Computed values

| compound | space group | case | functional | remark | result |
|---|---|---|---|---|---|
| orthorhombic Au5Cr | Cmmm, orthorhombic | on the lattice of WAu5 | PBEsol+DMFT | - | largest screened d-shell local moment in the paramagnetic phase 4.473 μB; largest instantaneous d-electron local moment 4.537 μB |
| cubic AlPd2V | Fm-3m, cubic | - | PBEsol+DMFT | not the ground state | largest screened d-shell local moment in the paramagnetic phase 2.392 μB; largest instantaneous d-electron local moment 2.838 μB |
| tetragonal Co2SrGe2 | I4/mmm, tetragonal | on the lattice of SrRu2Ge2 | PBEsol+DMFT | - | largest screened d-shell local moment in the paramagnetic phase 0.400 μB; largest instantaneous d-electron local moment 1.434 μB; quasiparticle mass enhancement 1/Z 1.654 |
| Hg2CuTi-type CoTi2Si | - | - | PBEsol+DMFT | - | largest screened d-shell local moment in the paramagnetic phase 1.241 μB; largest instantaneous d-electron local moment 1.970 μB |
| Mg2HfTiO6 | R3 | - | PBEsol+DMFT | - | largest screened d-shell local moment in the paramagnetic phase 0.000 μB; largest instantaneous d-electron local moment 1.159 μB |
| monoclinic RuCaO4F | C2/m, monoclinic | - | PBEsol+DMFT | - | largest screened d-shell local moment in the paramagnetic phase 0.485 μB; largest instantaneous d-electron local moment 1.711 μB; quasiparticle mass enhancement 1/Z 1.333 |
| rhombohedral Al3CuTi2 | R-3m, rhombohedral | - | PBEsol+DMFT | - | largest screened d-shell local moment in the paramagnetic phase 0.384 μB; largest instantaneous d-electron local moment 1.685 μB; quasiparticle mass enhancement 1/Z 1.299 |
| tetragonal Fe4LaCa3C4 | I4mm, tetragonal | - | PBEsol+DMFT | - | largest screened d-shell local moment in the paramagnetic phase 0.211 μB; largest instantaneous d-electron local moment 1.695 μB; quasiparticle mass enhancement 1/Z 1.183 |
| trigonal PdV2BaO8 | P-3, trigonal | +2% biaxial strain in the (11-20) plane, other dimensions held | PBEsol+DMFT | - | largest screened d-shell local moment in the paramagnetic phase 0.029 μB; largest instantaneous d-electron local moment 1.108 μB |
| tetragonal Pd5Mn | P4/mmm, tetragonal | - | PBEsol+DMFT | not the ground state | largest screened d-shell local moment in the paramagnetic phase 4.050 μB; largest instantaneous d-electron local moment 4.136 μB |
| tetragonal Ni2SrAs2 | I4/mmm, tetragonal | +1.5% biaxial strain in the (100) plane | PBEsol+DMFT | - | largest screened d-shell local moment in the paramagnetic phase 0.067 μB; largest instantaneous d-electron local moment 0.971 μB; quasiparticle mass enhancement 1/Z 1.276 |
| trigonal RhAgKRbH6 | P3m1, trigonal | - | PBEsol+DMFT | - | largest screened d-shell local moment in the paramagnetic phase 0.000 μB; largest instantaneous d-electron local moment 1.069 μB |
| tetragonal Pt4Co | I4/m, tetragonal | - | PBEsol+DMFT | - | largest screened d-shell local moment in the paramagnetic phase 1.651 μB; largest instantaneous d-electron local moment 1.923 μB; quasiparticle mass enhancement 1/Z 2.797 |
| tetragonal Al3Rh2Mn | P4/mmm, tetragonal | -1.5% biaxial strain in the (001) plane | PBEsol+DMFT | - | largest screened d-shell local moment in the paramagnetic phase 2.456 μB; largest instantaneous d-electron local moment 2.888 μB |
| Mn3AsTe4 | I-42m | - | PBEsol+DMFT | not the ground state | largest screened d-shell local moment in the paramagnetic phase 4.131 μB; largest instantaneous d-electron local moment 4.186 μB |
| triclinic V2MnS4 | P-1, triclinic | on the lattice of MnCr2S4 | PBEsol+DMFT | - | largest screened d-shell local moment in the paramagnetic phase 4.281 μB; largest instantaneous d-electron local moment 4.376 μB |
| trigonal Ir2Ni | P-3m1, trigonal | - | PBEsol+DMFT | - | largest screened d-shell local moment in the paramagnetic phase 0.162 μB; largest instantaneous d-electron local moment 1.050 μB; quasiparticle mass enhancement 1/Z 1.281 |
| rhombohedral VN2S6 | R3, rhombohedral | +1.5% biaxial strain in the (0001) plane | PBEsol+DMFT | - | largest screened d-shell local moment in the paramagnetic phase 0.155 μB; largest instantaneous d-electron local moment 1.782 μB; quasiparticle mass enhancement 1/Z 1.063 |
| delta′-NbN | - | - | PBEsol+DMFT | - | largest screened d-shell local moment in the paramagnetic phase 0.000 μB; largest instantaneous d-electron local moment 1.566 μB; quasiparticle mass enhancement 1/Z 1.074 |
| TaNbNi | Ima2 | - | PBEsol+DMFT | - | largest screened d-shell local moment in the paramagnetic phase 0.112 μB; largest instantaneous d-electron local moment 1.747 μB; quasiparticle mass enhancement 1/Z 1.108 |
| hexagonal SnIn2Ni3 | P6/mmm, hexagonal | - | PBEsol+DMFT | - | largest screened d-shell local moment in the paramagnetic phase 0.062 μB; largest instantaneous d-electron local moment 0.978 μB; quasiparticle mass enhancement 1/Z 1.312 |
| orthorhombic CoW | Pmma, orthorhombic | - | PBEsol+DMFT | - | largest screened d-shell local moment in the paramagnetic phase 0.167 μB; largest instantaneous d-electron local moment 1.467 μB; quasiparticle mass enhancement 1/Z 1.240 |
| cubic GaFe | Pm-3m, cubic | - | PBEsol+DMFT | doubtful: the result may owe much to the strain of another method's geometry | largest screened d-shell local moment in the paramagnetic phase 0.928 μB; largest instantaneous d-electron local moment 1.939 μB; quasiparticle mass enhancement 1/Z 2.103 |
| trigonal Pt9NiMn2 | P-3m1, trigonal | +0.8% biaxial strain in the (0001) plane | PBEsol+DMFT | - | largest screened d-shell local moment in the paramagnetic phase 3.916 μB; largest instantaneous d-electron local moment 4.028 μB |
| tetragonal FeCaO4 | I-4, tetragonal | on the lattice of CaRuO4 | PBEsol+DMFT | - | largest screened d-shell local moment in the paramagnetic phase 1.580 μB; largest instantaneous d-electron local moment 2.196 μB |
| orthorhombic CuNb | Pmmn, orthorhombic | - | PBEsol+DMFT | - | largest screened d-shell local moment in the paramagnetic phase 0.096 μB; largest instantaneous d-electron local moment 1.751 μB; quasiparticle mass enhancement 1/Z 1.102 |
| Nb3Pb | Cmcm | - | PBEsol+DMFT | - | largest screened d-shell local moment in the paramagnetic phase 0.099 μB; largest instantaneous d-electron local moment 1.746 μB; quasiparticle mass enhancement 1/Z 1.117 |
| Mo2AuC | P63/mmc | - | PBEsol+DMFT | - | largest screened d-shell local moment in the paramagnetic phase 0.132 μB; largest instantaneous d-electron local moment 1.762 μB; quasiparticle mass enhancement 1/Z 1.099 |
| Pd2PtSn | P4/mmm | -1.5% biaxial strain in the (001) plane | PBEsol+DMFT | - | largest screened d-shell local moment in the paramagnetic phase 0.015 μB; largest instantaneous d-electron local moment 0.700 μB; quasiparticle mass enhancement 1/Z 1.033 |
| tetragonal AuCrSc2C | P4/mmm, tetragonal | at 4 GPa | PBEsol+DMFT | - | largest screened d-shell local moment in the paramagnetic phase 2.085 μB; largest instantaneous d-electron local moment 2.685 μB |
| Ca2Rh3As | R-3m | - | PBEsol+DMFT | - | largest screened d-shell local moment in the paramagnetic phase 0.061 μB; largest instantaneous d-electron local moment 1.089 μB; quasiparticle mass enhancement 1/Z 1.121 |
| MoHfFeAl | P4mm | - | PBEsol+DMFT | - | largest screened d-shell local moment in the paramagnetic phase 0.922 μB; largest instantaneous d-electron local moment 1.925 μB; quasiparticle mass enhancement 1/Z 1.883 |